Calculated properties

Compound  Symmetry  Method  Computed band gap [eV]
LiIn2Se3I  No. 1  SCAN0  3.05